{"compound": "BN", "space_group": "F-43m", "system": "interstitial Ta", "method": "DD-RSH-CAM", "remark": "the guest may have taken a host atom's site", "nearest-neighbour distance d_NN of Ta (neighbour: N), charge +3 [Å]": 1.84, "nearest-neighbour distance d_NN of Ta (neighbour: N), charge 0 [Å]": 1.86}
{"compound": "Si2CN4", "space_group": "Aea2", "system": "interstitial Ta", "method": "DD-RSH-CAM", "nearest-neighbour distance d_NN of Ta (neighbour: N), charge +4 [Å]": 2.09, "nearest-neighbour distance d_NN of Ta (neighbour: N), charge +3 [Å]": 1.95, "nearest-neighbour distance d_NN of Ta (neighbour: N), charge +2 [Å]": 2.02, "nearest-neighbour distance d_NN of Ta (neighbour: N), charge +1 [Å]": 2.03, "nearest-neighbour distance d_NN of Ta (neighbour: N), charge 0 [Å]": 2.06, "nearest-neighbour distance d_NN of Ta (neighbour: C), charge -1 [Å]": 2.08}